Simulation summary

formula, space group, system, theory, remark, result
trigonal BiCo2O6, "P-31m, No. 162", -, r2SCAN, -, rigidity modulus 87 GPa; Young's modulus 213 GPa
monoclinic CaAsS3, "P21/c, No. 14", -, r²SCAN+rVV10, -, electron self-trapping energy 0.49 eV; electron polaron level depth (E_CBM − ε_pol) 1.52 eV
orthorhombic RbIn3O5, "Pnma, No. 62", -, HSE06, -, magnetization M 0.00 Bohr magnetons per atom
rhombohedral Mg3In2S6, "R3, No. 146", -, r²SCAN+rVV10, -, magnetization M 0.00 Bohr magnetons per atom
Zn35MoO36, P3m1, -, r²SCANh, -, density 5.74 g cm⁻³; energy above the convex hull of competing phases 44 meV/atom
(100) L21 Ru2TaGa surface, -, -, r²SCAN+rVV10, -, surface energy 3.51 J m-2
Mg6Ge2Si, Immm, -, HSE06, -, calculated minimum direct energy gap 0.78 eV; calculated SOC-corrected band gap 0.48 eV
hexagonal ScTaN2, "P63/mmc, No. 194", C(i), r2SCAN, -, Eb of one added C atom -5.64 eV; relaxation volume of one C interstitial 12.6 Å3; C-induced change in net cell magnetic moment (one atom added) 0.00 μ_B
Ca12Bi7Ge12AsO48, R-3, -, r²SCANh, -, heat of formation -2.18 eV per atom
Lu3Ga5O12, Ia-3d, -, "r²SCAN for the defects, against the other code's G0W0 band edges", -, p-type pinning level above the G0W0 valence band edge 1.58 eV; n-type dopability limit EC − EF (EC from one-shot GW) 0.21 eV
monoclinic Mn2TaSe6, "C2/m, No. 12", -, r²SCAN+rVV10, -, heat of formation -0.75 eV per atom
(221) tetragonal TcPdAl2 surface, "P4/mmm, No. 123", -, r2SCAN, -, surface energy 2.33 J m-2
monoclinic Mg4Zr, "C2/m, No. 12", -, r2SCAN, -, V/N 22.5 Å3/atom
(010) orthorhombic SrAg2SnS4 surface, "I222, No. 23", -, r2SCAN, -, ionization energy 5.74 eV
orthorhombic TiSnO4, "Cmmm, No. 65", -, HSE06, -, calculated minimum direct energy gap 3.43 eV; calculated SOC-corrected band gap 3.43 eV
(001) orthorhombic SrCaCu2 surface, "Pmma, No. 51", -, RPBE, -, RPBE adsorption energy of H -0.156 eV; RPBE adsorption energy of CO -0.81 eV; relative adsorption energy Ead(H) − Ead(CO) at the RPBE level 0.65 eV
cubic PdSe2, "Pa-3, No. 205", -, r2SCAN, -, rigidity modulus 13 GPa; Young's modulus 39 GPa
tetragonal ThNBr, "P4/nmm, No. 129", -, r²SCAN+rVV10, -, calculated electronic band gap 2.86 eV
(110) monoclinic TiSi2O6 surface, "C2/c, No. 15", -, r²SCAN+rVV10, about 0.5 eV more on a face of like energy, CBM depth below vacuum (semi-local functional) 4.04 eV; semilocal ionization energy 7.92 eV
monoclinic Y2PtGe, "P21/m, No. 11", O(i), PBEsol, -, Eb of one added O atom 3.83 eV; relaxation volume of one O interstitial 3.2 Å3; O-induced change in net cell magnetic moment (one atom added) 0.00 μ_B
hexagonal CaHf3N4, "P63/mmc, No. 194", -, PBEsol, -, heat of formation -1.80 eV per atom
monoclinic SrCaN2, "C2/m, No. 12", -, r2SCAN, -, V/N 19.9 Å3/atom
HT-clinoenstatite MgSiO3, -, -, TASK, -, calculated TASK band gap indirectness (E_dir − Eg) 0.15 eV
orthorhombic Ca2SnSe4, "Pnma, No. 62", -, r2SCAN, -, heat of formation -1.50 eV per atom